niobium cobalt boride (NbCoB2) [Pnma] by r2SCAN meta-GGA -> field gradient Vzz (Nb) -3.88 ×10²¹ V/m², field gradient's asymmetry (Nb) 0.26, quadrupole coupling size (Nb) 30.0 MHz, highest NQR line (Nb) 4.97 MHz, field gradient Vzz (Co) 5.34 ×10²¹ V/m², field gradient's asymmetry (Co) 0.66
AgGa5Se8 [P-42m] by r²SCAN+rVV10 -> field gradient Vzz (Ag) -4.08 ×10²¹ V/m², field gradient's asymmetry (Ag) 0.00
Bi14O24S [Cm] by r2SCAN meta-GGA -> field gradient Vzz (S) -1.03 ×10²¹ V/m², field gradient's asymmetry (S) 0.83, quadrupole coupling size (S) 1.74 MHz, highest NQR line (S) 0.963 MHz
La5PTe4 [I4/mmm] by r²SCAN+rVV10 -> field gradient Vzz (P) -2.98 ×10²¹ V/m², field gradient's asymmetry (P) 0.00
Pd-Pt-Cu compound PdPt6Cu [Fm-3m] by r2SCAN meta-GGA -> field gradient Vzz (Pd) 0.00 ×10²¹ V/m², field gradient Vzz (Cu) 0.00 ×10²¹ V/m²
F2OSi [Pnna] by r²SCAN+rVV10 -> field gradient Vzz (F) 10.8 ×10²¹ V/m², field gradient's asymmetry (F) 0.08
potassium sodium plutonium bromide (K2NaPuBr6) [P21/c] by r²SCAN+U -> field gradient Vzz (K) -0.72 ×10²¹ V/m², field gradient's asymmetry (K) 0.64, quadrupole coupling size (K) 1.05 MHz, highest NQR line (K) 0.557 MHz, field gradient Vzz (Na) 0.11 ×10²¹ V/m², field gradient's asymmetry (Na) 0.40
sodium cobalt fluoride (NaCo2F5) [Cmcm] by r²SCAN+U -> field gradient Vzz (Na) -0.86 ×10²¹ V/m², field gradient's asymmetry (Na) 0.05, quadrupole coupling size (Na) 2.15 MHz, highest NQR line (Na) 1.08 MHz, field gradient Vzz (Co) -7.76 ×10²¹ V/m², field gradient's asymmetry (Co) 0.65
V-Ru-Ga compound V2Ru2Ga [Cmcm] by r2SCAN meta-GGA -> field gradient Vzz (Ga) 3.73 ×10²¹ V/m², field gradient's asymmetry (Ga) 0.91, quadrupole coupling size (Ga) 15.4 MHz, highest NQR line (Ga) 8.71 MHz
MoFeRh14 [P4/mmm] by r2SCAN meta-GGA -> field gradient Vzz (Mo) -1.30 ×10²¹ V/m², field gradient's asymmetry (Mo) 0.00, quadrupole coupling size (Mo) 0.693 MHz, highest NQR line (Mo) 0.208 MHz, field gradient Vzz (Fe) -0.66 ×10²¹ V/m², field gradient's asymmetry (Fe) 0.00
Li2PoBr6 [P-31m] by r²SCAN+rVV10 -> field gradient Vzz (Br) 32.4 ×10²¹ V/m², field gradient's asymmetry (Br) 0.07, quadrupole coupling size (Br) 241 MHz, highest NQR line (Br) 121 MHz
yttrium iridium germanide (Y2Ir3Ge5) [Ibam] by r2SCAN meta-GGA -> field gradient Vzz (Y) -2.73 ×10²¹ V/m², field gradient's asymmetry (Y) 0.96